DFT results

crystal  theory  logarithmically averaged phonon energy ħω_log [meV]  London penetration depth λ$_L$ in the clean limit [nm]  coherence length ξ of the defect-free superconductor [nm]  relative width of the superconducting gap distribution on the Fermi surface [%]  λ × mean-squared phonon energy [meV²]
cubic Laves phase ThOs$_2$  PBEsol  9.7  91  46  54  113